DFT results

nitrogen incorporated in place of oxygen in an amorphous oxide of In, Ga and Zn in the atomic ratio 1:3:2, O site originally coordinated by Ga (1.87 Å) and two In (2.07 and 2.07 Å) | r2SCAN (remark: a learned potential made the glass; not checked against measurements, and a related check on crystals missed; a single hole may be bound too weakly; one site in one model; the holes would rather be in the valence band) | effective correlation energy U_eff 1.29 eV